First-principles data

Within MACE-MPA-0 (machine-learned potential), hexagonal SrIn2P2 (No. 194) (under uniaxial strain of +3% in the [0001] direction, other dimensions fixed) is found to have an energy difference ΔE with respect to the unstrained lattice of 6.972 meV atom⁻¹ and a uniaxial tensile stress (negative in compression) of 2.732 GPa.
trigonal ordered Cd0.5Hg0.5S (No. 156) (+2% [0001] uniaxial strain) was studied in PBEsol, where its energy difference ΔE with respect to the unstrained lattice equals 1.949 meV atom⁻¹ and its uniaxial tensile stress (negative in compression) equals 1.360 GPa.
Within PET-OMat-S (machine-learned potential), B2 TiCo (Pm-3m) (-1.5% uniaxial strain along [111]) is found to have an energy difference ΔE with respect to the unstrained lattice of 1.708 meV atom⁻¹ and a uniaxial tensile stress (negative in compression) of -2.755 GPa.
Within PET-MAD-S 1.6 (machine-learned potential), orthorhombic Hf2TiN3 (No. 71) ((010)-plane biaxial strain: +3%, cell clamped out of plane) is found to have an energy difference ΔE with respect to the unstrained lattice of 32.45 meV atom⁻¹ and a mean biaxial stress (tension positive) of 14.31 GPa.
Within PBE, cubic Cu4Zn4AsP3 (No. 215) ((001)-plane biaxial strain: +3%, cell clamped out of plane) (remark: doubtful) is found to have an energy difference ΔE with respect to the unstrained lattice of 14.26 meV atom⁻¹.
Within PET-MAD-S 1.6+D3(BJ) (machine-learned potential), trigonal InAl2N3 (No. 156) (-3% [1-100] uniaxial strain) is found to have an energy difference ΔE with respect to the unstrained lattice of 8.541 meV atom⁻¹ and a uniaxial tensile stress (negative in compression) of -7.479 GPa.
Within CHGNet 0.3.0 (machine-learned potential), trigonal InAl5As6 (No. 156) (+3.6% [1-100]/[11-20] shear strain) is found to have an energy difference ΔE with respect to the unstrained lattice of 0.882 meV atom⁻¹ and a τ of 0.235 GPa.
orthorhombic Na2CuP (No. 63) (-1.2% [100] uniaxial strain) was studied in PET-MAD-S 1.6 (machine-learned potential), where its energy difference ΔE with respect to the unstrained lattice equals 0.568 meV atom⁻¹ and its uniaxial tensile stress (negative in compression) equals -0.817 GPa.
Within MACE-MPA-0 (machine-learned potential), monoclinic CoZnO2 (No. 8) (biaxially strained by -1% in the (001) plane) is found to have an energy difference ΔE with respect to the unstrained lattice of 1.332 meV atom⁻¹ and a mean biaxial stress (tension positive) of -1.732 GPa.
Within PET-OMat-S (machine-learned potential), hexagonal Ti3AlC2 (No. 194) (biaxially strained by +1.5% in the (0001) plane) is found to have an energy difference ΔE with respect to the unstrained lattice of 6.386 meV atom⁻¹ and a mean biaxial stress (tension positive) of 5.218 GPa.
rhombohedral ordered PbS0.6Se0.4 (No. 166) (biaxially strained by +3% in the (0001) plane) was studied in PBEsol, where its energy difference ΔE with respect to the unstrained lattice equals 11.17 meV atom⁻¹ and its mean biaxial stress (tension positive) equals 2.185 GPa.
I-AuBr (I41/amd) (+2% biaxial strain in the (110) plane, other dimensions held) was studied in LDA (remark: doubtful: it relaxed to a cell whose proportions differ from the given one's by over 8%), where its energy difference ΔE with respect to the unstrained lattice equals 4.687 meV atom⁻¹ and its mean biaxial stress (tension positive) equals 1.389 GPa.